Calculated properties

Q: What does PBE0-D3(BJ)//ωB97X-D3(BJ) give for the ligand-exchange pathway from In(CH₃)₃ + Al(C₂H₅)₃ to In(C₂H₅)(CH₃)₂ + Al(C₂H₅)₂(CH₃) in the gas phase (remark: not checked against measurements)?
A: The enthalpy change from reactants to products at 298 K is -2.2 kJ/mol.

Task: estimate the r2SCAN ΔSCF on r2SCAN+rVV10 geometries result for a Xe atom (no bond to the surface) of reacted XeF2 (split into Xe (with no bond to the surface) and 2 × F (on Ge)) on bare Ge(100) slab with p(2×2) dimer buckling (surface coverage 0.78 nm⁻²) (remark: its lab check passed, but had no case like this; other products may be lower).
Answer: Xe 3d5/2 XPS peak position on a binding-energy scale zeroed at the adsorbate-free surface's vacuum level and calibrated with one measured line 675.16 eV

Q: What does rev-vdW-DF2//r2SCAN+rVV10 give for the reaction Sn* + 4 F* + 2 Hhfac(g) → Sn vacancy + SnF2(hfac)2(g) + 2 HF(g) at a top Sn atom (originally bonded to 5 O and 1 F) on surface-fluorinated rutile-type SnO₂(110) with an areal F density of 9.3 nm⁻² (1.29 nm² supercell) (remark: r2SCAN+rVV10 missed its lab check on which materials etch; sensitive to the slab's thickness)?
A: The net reaction energy per atom removed is 4.15 eV.

Task: estimate the r2SCAN+rVV10 result for one Ne atom in vitreous HfO₂ (most stable site in a single supercell, center 2.54 Å from the nearest unperturbed host atom, shortest guest–host distance d(Ne–O) = 2.60 Å, static) (remark: a learned potential made the glass).
Answer: QTAIM charge of Ne -0.04 e, max. glass-atom displacement 0.07 Å and ΔE_strain of the amorphous host 0.02 eV

Task: estimate the ωB97M-V without VV10//ωB97X-D3(BJ) result for gaseous Hf(NEt2)4 (name: tetrakis(diethylamido)hafnium) (remark: not checked against measurements).
Answer: mean electronic polarisability at zero frequency 40.8 Å³

Q: What does r2SCAN ΔSCF give for V_O in alpha-SnO (charge 0, atom: Sn with 3 O at 2.23 to 2.26 Å, 2.2 Å from the defect) (remark: such values missed their lab check, which had only other elements)?
A: The Sn 3d XPS chemical shift relative to the defect-free host is -0.44 eV, the Sn 3d BE shift due to initial-state effects, relative to the perfect lattice is 0.02 eV and the final-state term of the Sn 3d CLS (referenced to the defect-free bulk) is -0.46 eV.

Task: estimate the DFT (LDA) result for wurtzite AlN with Y on 25% of the cation sites, with the dopants filling adjacent basal planes in turn (stress-free, Al36Y12N48 cell) (remark: not checked against measurements).
Answer: a-axis lattice constant 3.223 Å and cell parameter c 5.257 Å

Q: What does ωB97X-D3(BJ) give for gaseous Nb(NtBu)H2⁺ (triplet, rearranged, cation of: (tert-butylimido)dihydridoniobium) (remark: a ground state's spin is unsure)?
A: The vibrational zero-point energy is 3.929 eV.

Q: What does ωB97M-V//ωB97X-D3(BJ) give for gaseous CoOCl (name: chlorooxocobalt)?
A: The energy change of the anion on relaxation from the neutral geometry is -0.04 eV.

Q: What does r2SCAN + spin-orbit coupling + Boltzmann transport with a constant mean free path give for Ni₄LaB (space group P6/mmm, #191) (r²SCAN geometry) (remark: the same calculation in r2SCAN missed its lab check; so anisotropic that a polycrystal's value can lie far from the mean)?
A: The apparent carrier density 1/(e·abs(⟨RH⟩)) at 295 K is 2.22 ×10²² cm⁻³ and the ratio of Hall mobility to mean free path (in nm) at 295 K is 1.67 cm² V⁻¹ s⁻¹.

Task: estimate the DFT-r2SCAN result for S_Rh in Rh (space group Fm3̄m, #225).
Answer: relaxation volume in a 216-site supercell 2.3 Å³, minimum interatomic distance between the defect atom and Rh 2.34 Å, off-center displacement of the S defect atom 0.58 Å and Bader charge on the S point-defect atom -0.33 e

Q: What does optB88-vdW//r2SCAN+rVV10 give for the reaction AsH3 → AsH2* + H* (with the H going to the surface's N, opening one of the surface's Si-N bonds) on amorphous Si3N4 with 4.3 NH2 and 4.3 NH per nm² (1.16 nm² cell) (remark: r2SCAN+rVV10 missed its lab check on barriers; its edge-sharing tetrahedra may be unusually reactive; one patch of a glass that a learned potential made; the slab has a lower form)?
A: The activation energy from the adsorbed state is 1.06 eV and the apparent barrier (transition state vs. separated reactants) is 0.66 eV.

Task: estimate the r2SCAN+rVV10 result for polar orthorhombic (Pca21) Hf0.5Zr0.5O2 with S on 6.25% of the anion sites (zero stress, single Hf₁₆Zr₁₆O₆₀S₄ SQS, single domain, axis 1 ∥ long axis, axis 3 ∥ P (fluorite reference)) (remark: not checked against measurements).
Answer: elastic modulus C11 386 GPa, elastic modulus C22 359 GPa, elastic modulus C33 315 GPa, elastic modulus C23 126 GPa, elastic modulus C13 114 GPa and elastic modulus C12 161 GPa

Task: estimate the r2SCAN+rVV10 result for a surface Ti atom (bonded to 8 Si, and to Cl of the adsorbate; 0.1 Å above the adsorbate-free surface's top heavy atom; one of 2 alike) beside reacted Cl2 (split into 2 × Cl (on Ti)) on bare C54-TiSi2(001) (coverage 0.64 per nm²) (remark: the thin slab distorts; the surface is metastable, as it has a lower form; other products may be lower).
Answer: smallest bonded Ti–Si distance 2.64 Å, max. Ti-Si bond distance 2.89 Å and bond length between surface Ti and adsorbate Cl 2.26 Å

Q: What does DFT-r2SCAN give for migration of the O_N–V_N pair in AlN (path: the lowest for long-range travel within one plane, charge +2) (remark: the pair may not be bound; a rival form or path lies close; a doubtful electronic state; not checked against measurements)?
A: The lowest eigenvalue of the saddle-point elastic dipole tensor relative to the orientation-averaged ground state (positive for lattice expansion) is -4.1 eV, the middle principal value of the elastic dipole difference between the transition state and the orientational average of the ground state, positive for expansion is 1.1 eV and the highest principal value of the activation elastic dipole tensor (saddle point minus orientation-averaged ground state, positive for expansion) is 11.9 eV.

Q: What does transition-state theory on optB88-vdW//r2SCAN+rVV10 give for methoxo(methyl)bis(methylcyclopentadienyl)hafnium adsorbed on a full inhibitor layer of trimethoxy(propyl)silane (bound by Si(nPr)(OMe)3 → SiC6H15O3* + ½ H2; 1.9 per nm²), less one molecule per cell, on clean Ru(0001) (surface cell area 1.57 nm², p = 10 Pa) (remark: not checked against measurements; with estimated vibrations)?
A: The log10 of the equilibrium fractional coverage of the molecular (non-dissociated) precursor state at 250 °C, ignoring its reactions is -0.7.

Task: estimate the rev-vdW-DF2 result for CH₂C* → CHC* + H* on Al/Ni-terminated NiAl(110) (remark: this method missed its lab check).
Answer: activation energy (Ea) relative to the adsorbed reactant state 0.90 eV

Q: What does transition-state theory on r2SCAN+rVV10 give for bis(tert-butylimido)bis(dimethylamido)molybdenum adsorbed on a full inhibitor layer of 3-hexyne (bound by hexyne → C6H9* + ½ H2; 3.4 per nm²) on clean W(110) (surface cell area 1.48 nm²) (remark: not checked against measurements; with estimated vibrations)?
A: The Arrhenius E_des for intact molecular desorption at 250 °C is 0.74 eV, the log10 of the prefactor of molecular desorption in s⁻¹ at 250 °C is 19.7, the 150 °C rate constant for desorption as the intact molecule, as log10(k/s⁻¹) is 10.9 and the 250 °C rate constant for desorption as the intact molecule, as log10(k/s⁻¹) is 12.6.

Q: What does r2SCAN+rVV10 give for an O atom (in a molecule with no bond to the surface; bonded to H and C; donating an H bond to O) of intact adsorbed acetic acid on a-SiO₂ functionalized with OH at 4.1 groups/nm² (surface coverage 0.69 nm⁻²) (remark: one small patch, and a learned potential made the glass; the surface is metastable, as it has a lower form)?
A: The bonded O–H distance is 0.99 Å, the bonded O–C distance is 1.32 Å, the H···O distance of the donated hydrogen bond is 1.81 Å and the height z (z = 0 at the top heavy atom of the adsorbate-free surface) is -0.6 Å.

Task: estimate the scalar-relativistic Hartree-Fock result for the P–Rh pair (neutral atoms, isolated) (energy: CM frame, scattering: classical, potential: repulsive part, state: lowest found) (remark: not checked against measurements).
Answer: σMT(E = 100 eV) 3.64 Å², σMT(E = 300 eV) 2.30 Å², σMT(E = 1000 eV) 1.18 Å² and σMT(E = 3000 eV) 0.568 Å²

Task: estimate the harmonic transition-state theory on optB88-vdW//rev-vdW-DF2 result for loss of one Cl atom from adsorbed SiClI₃ to the surface, forming SiI₃* and Cl*, on Si-terminated WSi₂(112) in the tetragonal phase (remark: the same calculation in rev-vdW-DF2 missed its lab check on barriers; an adsorbate has partly split).
Answer: log₁₀ of the forward rate constant kf (s⁻¹) at 200 °C 8.9, log₁₀ of the forward rate constant kf (s⁻¹) at 300 °C 9.5 and log₁₀ of the forward rate constant kf (s⁻¹) at 400 °C 10.0

Q: What does DFT-PBEsol give for SiC (space group P6₃mc, #186) (polytype 4H, unconfined compression, loading axis [0001])?
A: The compressive Cauchy stress at a compressive strain of 12% is 67.7 GPa, the compressive Cauchy stress at a compressive strain of 14% is 76.5 GPa, the compressive Cauchy stress at a compressive strain of 16% is 82.5 GPa and the compressive Cauchy stress at a compressive strain of 18% is 85.1 GPa.

Task: estimate the optB86b-vdW on r2SCAN geometries result for Pt_C in TaC (space group Fm3̄m, #225) (chemical potentials bounded by the elemental phases or spontaneous vacancy formation, competing compounds not considered) (remark: not checked against measurements).
Answer: defect formation energy of dissolved Pt, Ta-rich chemical potentials, bulk Pt reference 3.48 eV and defect formation energy of dissolved Pt, C-rich chemical potentials, bulk Pt reference 4.08 eV

Task: estimate the B2GP-PLYP-D3(BJ)//ωB97X-D3(BJ) result for the gas-phase dissociation BMe2(OtBu) → BMe(OtBu) + CH3 (remark: not checked against measurements).
Answer: energy required to break the bond at T = 0 K 4.14 eV

Q: What does PBEsol on rescaled r2SCAN geometries give for a pair of substitutional silicon (replacing copper) and interstitial nitrogen atoms in Cu (space group Fm3̄m, #225) (separated by 3.30 Å, 3 host atoms adjacent to both, 6 Cu around N, 108-site supercell) (remark: not checked against measurements)?
A: The E_bind (> 0 attractive, < 0 repulsive) is -0.115 eV.

Task: estimate the transition-state theory with Eckart tunneling on PBE0-D3(BJ)//ωB97X-D3(BJ) result for the gas-phase protolysis Ni(CH2CHCH2)Cp + HCOOH → Ni(CH2CHCH2)(HCOO) + CpH (remark: the same calculation in ωB97M-V missed its lab check on rates; part of the path wasn't followed, so the barrier may be higher).
Answer: log10(k∞/cm³ molecule⁻¹ s⁻¹) at 100 °C -21.6, log10(k∞/cm³ molecule⁻¹ s⁻¹) at 200 °C -20.2, log10(k∞/cm³ molecule⁻¹ s⁻¹) at 300 °C -19.2 and log10(k∞/cm³ molecule⁻¹ s⁻¹) at 400 °C -18.5

Task: estimate the DFT-HSE06 result for polar orthorhombic (Pca21) Hf0.5Zr0.5O2 with Sc on 6.25% of the cation sites and compensating vacancies on 1.56% of the O sites (stress-free, one quasi-random Hf15Zr15Sc2O63 cell, single domain, axis 1 the long one and 3 along the polarization as counted from fluorite) (remark: not checked against measurements).
Answer: piezoelectric modulus e33 -1.15 C/m2, piezoelectric modulus e31 -1.64 C/m2, piezoelectric modulus e32 -1.44 C/m2, piezoelectric modulus e15 -0.27 C/m2 and piezoelectric modulus e24 0.57 C/m2

Q: What does rev-vdW-DF2//r2SCAN+rVV10 give for the reaction OH* + aniline → NHPh* + H2O on amorphous InGaZnO₄ with 6.9 OH per 100 Å² of surface (surface cell area 1.16 nm²) (remark: not checked against measurements; one patch of a glass that a learned potential made; other bonds change too; the slab has a lower form)?
A: The reaction energy from the separated reactants to the separated products is 0.36 eV and the energy of desorption of the volatile product is 0.91 eV.

Q: What does G0W0 from r2SCAN + r2SCAN relaxation energies give for Ga on Zr's site in HfZrO4 (space group P-1) (an ordered alloy) (remark: a charge may not be stable; the carriers may be the host's own; the host's gap may be too narrow; a doubtful quasiparticle; not converged with the cell's size; not checked against measurements)?
A: The (2-/3-) CTL above the VBM is 5.60 eV.

Task: estimate the ωB97M-V/SMD//B3LYP-D4 result for the second intermediate in the aqueous cleavage of the Ge-O bond of GeCl3-OGeH3 (a cluster model of GeO2) by F⁻ (3 further explicit waters, etchant at 1 mol/L, associative path; at this point: adduct).
Answer: Ge-O Wiberg bond order (bond to the leaving group) 0.64, central Ge atomic charge (IAO) 1.33 e, IAO charge on the leaving O -0.92 e and new-bond Ge–F Wiberg index 0.49

Task: estimate the DFT-PBEsol result for a rutile TiO₂ supercell (24 formula units) containing 1 oxygen vacancy and 2 Y substituting for Ti (energetically most favorable arrangement found, no external stress, P1 space group, axes of the rutile parent cell with a ≤ b, single-domain fixed-cell response at 0 K) (remark: the same calculation in r2SCAN+rVV10 missed its lab check; the rutile cell can't hold a distortion that may lower it; a very soft mode makes the permittivity uncertain along one axis; the cell is polar, so this may be a frozen ferroelectric's response; undoped rutile TiO2 comes out much too soft).
Answer: lowest principal static k-value 46.9, middle eigenvalue of the static dielectric tensor 93.8 and largest principal static dielectric constant 393

Q: What does PBEsol on r2SCAN geometries give for palladium diffusion via vacancies in ScAl₃ (space group Pm3̄m, #221) (substitutional on the Al site, paired with V_Al) (remark: not checked against measurements; activation energies built on it missed their lab check)?
A: The Em (3D) is 1.38 eV and the energy of the highest solute–vacancy exchange transition state above the lowest-energy solute–vacancy pair is 1.38 eV.